Computed values

SiCl2I(a) → SiClI(a) + Cl(a) on the Si-terminated (110) face of Mo5Si3 | RPBE//rev-vdW-DF2 (remark: further bonds break past the saddle) | activation barrier from the adsorbed reactant 0.06 eV
amorphous In-Ga-Zn oxide (In:Ga:Zn = 4:1:1), O atom (of a hydroxyl; neighbours Zn at 2.07 Å (which has 5 O), In at 2.25 Å (6 O), In at 2.31 Å (6 O); H at 0.969 Å; 0.97 Å from the defect) at interstitial H (charge -1; as a hydroxyl; nearest metals Zn at 2.4 Å, In at 2.5 Å, Zn at 2.7 Å, In at 2.8 Å and In at 3.0 Å) | r2SCAN (remark: such values missed their lab check; a learned potential made the glass; it may ionize in a larger cell; metals trap two of the electrons, and in HSE06 such forms are almost never as stable as charge +1) | quadrupole coupling C_Q of ¹⁷O -6.69 MHz | field-gradient asymmetry η 0.22
Si(110), with one H on each top Si atom, etch step (*Si)Si(OH)3 + H2O2(g) → *Si(OH) + Si(OH)4(g) (H2O2 breaking the last Si-Si back bond; once the site has reacted with 2 H2O), 1.25 nm² cell | RPBE//r2SCAN+rVV10 (remark: not checked against measurements) | adsorption energy before reaction (negative if bound) -0.16 eV
cubic Y2O3 (Ia-3), F on O's site next to Ge on Y's site, charge -1, spin 1/2, on the Y site with 6 O at a mean 2.28 Å, about C1 symmetry, nucleus: F with 3 Y at 2.20 to 2.38 Å, part of the defect, 2.93 Å from the atom with the most spin | HSE06 | net spin on the atom (in its Voronoi cell) 0.004 electrons | net p spin on the atom (in its PAW sphere) -0.001 electrons
aqueous etch step in which HF breaks the Si-O bond of the Ti-silicate cluster Si(OH)3-OTi(OH)3, with 3 extra explicit water molecules and 1 M etchant, via an associative route | LC-ωPBE-D3(BJ)/SMD//B3LYP-D4 (remark: this method missed its lab check; includes the metal's uptake of water; the metal may hold too few waters; forms with a further bridge, which can be much lower, were left out) | Gibbs energy of the reactant complex relative to the separated reactants (25 °C) -3.5 kJ/mol | Gibbs energy of the first transition state relative to the separated reactants (Si-F forms, 25 °C) 36.7 kJ/mol | Gibbs energy of the intermediate relative to the separated reactants (adduct, 25 °C) 6.9 kJ/mol | Gibbs energy of the second transition state relative to the separated reactants (Si-O breaks, 25 °C) 33.7 kJ/mol
SiO2 on Si0.75Ge0.25(001) strained to Si, Si dangling bond (backed by two Si and one Ge, a model of the Pb1 centre) near the interface, 1.0 Å into the Si0.75Ge0.25 from interface 1, total charge 0, reaction: Si-Cl + H2O → Si-OH + HCl | r2SCAN+rVV10 (remark: one path at one site in one model; an end point may not be fully relaxed; not checked against measurements) | forward barrier 1.14 eV | reverse barrier 0.65 eV | reaction energy (final less initial state) 0.49 eV
rupture of the Ti–O linkage of Ti(OSiH3)2(OH)–OSiH3 (a molecular model of titanium silicate) on reaction with HCl in water, with 3 extra waters treated explicitly, 1 mol L⁻¹ preassembled etchant, metal first coordinates the incoming group | ωB97M-V/SMD//B3LYP-D4 (remark: this method missed its lab check; the change with temperature is unreliable; the metal has fewer neighbors than in many solids, so may react far more easily than its film; the metal may hold too few waters; ωB97M-V's barriers on metals are below measured ones; forms with a further bridge, which can be much lower, were left out) | Gibbs energy barrier at 80 °C (largest rise from the reactants or any minimum reached first, even off the path) 57.7 kJ/mol | log10 of the Eyring rate per bond in s⁻¹ (80 °C, 1 mol/L of preassociated etchant) 4.3
hexagonal Ti2AlC (No. 194), MAX phase, shear system (10-10)[-12-10], all other stress components held at zero | PBEsol (remark: not checked against measurements) | engineering shear strain at the peak stress 20 %
CH2C(CH2)NH(a) → CH2C(CH2)N(a) + H(a) on the Al-terminated (100) face of NiAl | rev-vdW-DF2 | N-H distance in the transition state (breaking bond) 1.45 Å | magnitude of the transition state's imaginary frequency (rigid slab) 1600 cm-1 | net Bader charge on the adsorbate in the transition state -2.26 e | zero-point correction to the forward barrier -0.21 eV
pristine monoclinic HfO2(-111), one impact of a neutral 25 eV F atom, along the surface normal, aiming point 0.1 Å from the uppermost Hf atom, trajectory missing O at the top by 1.69 Å and Hf 0.9 Å below the top by 0.10 Å, 0 K slab, at the instant of maximum force on the projectile | r2SCAN molecular dynamics (remark: the pseudopotentials make the closest collision's repulsion too high; the total energy wasn't well conserved; one trajectory, not a mean) | kinetic energy of the projectile 0.09 eV
adsorbate-free In2O3(111) in the bixbyite structure, surface In atom (bonded to 5 O, and to F of the adsorbate; 1.2 Å below the adsorbate-free surface's top heavy atom; one of 4 alike) beside reacted MoF6 (split into F5MoO (with O from the slab, on In) and F (on In)), 0.56 nm⁻² coverage | PBEsol ΔSCF on r2SCAN+rVV10 geometries (remark: its lab check passed, but had no case like this; other products may be lower) | core-level In 3d5/2 binding-energy shift (relative to the substrate's own line) 0.20 eV
surface reaction CHNHC_ads → CHNC_ads + H_ads on CoSi2(110), Co/Si termination | optB88-vdW//rev-vdW-DF2 (remark: the same calculation in rev-vdW-DF2 missed its lab check) | activation barrier from the adsorbed reactant 0.69 eV
gas-phase ion-pair formation e⁻ + ZrCl(NMe2)2 → ZrCl(NMe2)⁻ + NMe2⁺ (rearranged) + e⁻ | PBE0-D3(BJ)//ωB97X-D3(BJ) (remark: not checked against measurements) | thermochemical threshold energy at 0 K 9.09 eV
hydroxylated anatase TiO2 (001) facet with 4.7 singly coordinated OH groups per nm², C atom (in C7H20NSi, which has no bond to the surface; bonded to 3 H and Si; C-Si 1.85 Å; one of 2 alike) of reacted SiMe3(NEt2) (turned into C7H20NSi (with H from the slab, with no bond to the surface)), 0.78 nm⁻² coverage | HSE06 ΔSCF on r2SCAN+rVV10 geometries (remark: its lab check passed, but had no case like this; the real surface's full reconstruction is left out; other products may be lower) | core-level C 1s binding energy (from the vacuum level of the adsorbate-free surface, calibrated to one measured line) 290.27 eV
a regular Si-Si bond with added S near the interface of Si4O5N2 on Si(001), 0.1 Å into the amorphous Si4O5N2 from interface 2 | HISS (remark: one site in one model; a metastable level in HSE06; the passivant doesn't stay bonded at the defect; includes a wider rearrangement of the stack; the same calculation in HSE06 missed its lab check) | transition level above valence band of Si (-1/-2) 1.36 eV
the reactant complex of the gas-phase silylation AlCl3 + Si2Cl6 → Al(SiCl3)Cl2 + SiCl4, singlet | ωB97X-D3(BJ) | Si-Cl distance (bond that the reaction forms) 3.52 Å | Si-Cl Mayer bond order (bond that the reaction forms) 0.04
SiH4* dissociation to SiH3* + H* on the (111) face of Si-terminated NiSi2 carrying 7.8 CO per nm², lateral cell area: 1.15 nm² | harmonic transition-state theory on RPBE//rev-vdW-DF2 (remark: the layer has a lower arrangement that the search missed; counts from the reactant's rearranged layer; the top may be too high, as its layer is in a higher form than the reactant's; the layer is metastable; only an estimate, as no saddle converged) | log10 of the reaction probability per collision from the gas (300 °C, if the layer doesn't block it) -13.1
cubic IrAl (No. 221), nitrogen atoms inserted at random interstitial positions, 11.8 defects/100 lattice sites, MLIP-chosen starting site | PBEsol (remark: the interstitials may not be on their most stable site; many interstitials left their starting site) | change in energy per interstitial (if begun instead on the site that a DFT search chose) 0.03 eV
tetragonal hafnium(IV) silicate (HfSiO4) (No. 141), palladium substitutional on silicon, atoms exchanged with reservoirs of the pure elements | rev-vdW-DF2 with HSE06 band edges (remark: not converged with the cell's size; not checked against measurements) | formation energy with Fermi level in mid gap 10.03 eV | most stable charge with Fermi level in mid gap -1 e
amorphous indium zinc oxide with an atomic In:Zn ratio of 1:3, O atom (bonded to 4 Zn; 2.47 Å from the defect) at an O vacancy holding one H (charge -1; as H on metal; the missing O was bonded to 2 In and 1 Zn; nearest metals Zn at 1.9 Å, In at 2.1 Å, In at 2.2 Å, Zn at 2.6 Å and Zn at 2.9 Å) | r2SCAN (remark: such values missed their lab check; a learned potential made the glass; it may ionize in a larger cell; metals trap two of the electrons, and in HSE06 such forms are almost never as stable as charge +1; the sign means little, as η is near 1) | quadrupole coupling C_Q of ¹⁷O 2.51 MHz | field-gradient asymmetry η 0.98
6-layer stack of BN in Ab Bc Ca Ab Ca Ab stacking, registry given bottom first, anions in caps | rev-vdW-DF2 (remark: not checked against measurements) | lattice constant (fixed at the lone layer's) 2.509 Å | electrostatic potential step (vacuum above minus below) 416.7 mV | out-of-plane 2D polarization (positive upward) 3.69 pC/m
Mo–N bond cleavage in MoO2(OH)-NHMoO2OH (a cluster model of an oxidized molybdenum nitride surface) by HF2⁻ in aqueous solution, 3 additional explicit waters, etchant concentration 1 mol/L, via initial coordination of the entering group to the metal | PBE0-D3(BJ)/SMD//B3LYP-D4 (remark: this method missed its lab check; another path, with a much lower barrier, may be taken instead; the metal has fewer neighbors than in many solids, so may react far more easily than its film; the metal may hold too few waters; ωB97M-V's barriers on metals are below measured ones; forms with a further bridge, which can be much lower, were left out) | Gibbs energy barrier at 25 °C (largest rise from the reactants or any minimum reached first) 25.7 kJ/mol | log10 of the Eyring rate per bond in s⁻¹ (25 °C, 1 mol/L of etchant) 8.3
alpha-aluminium oxide, magnesium substitutional on aluminum complexed with a magnesium substitutional on aluminum, charge +1, spin 3/2, about C1 symmetry, nucleus: O with 4 Al at 1.87 to 2.14 Å, 2.46 Å from the atom with the most spin | r2SCAN on HSE06 geometries (remark: the ground state is unsure) | quadrupole coupling eQVzz/h of ¹⁷O -1.73 MHz | net spin on the atom (in its Voronoi cell) 0.226 electrons
clean Mo(110), band of the antisymmetric C-H stretch of CH3 bonded to Al (2 modes per cell) at the reacting site after the step AlHMe2 → AlMe2* + H*, A_cell = 1.1 nm² | r2SCAN+rVV10 (remark: not checked against measurements; the product may have lower forms) | infrared intensity (per cell, field normal to the surface) 1.1 km/mol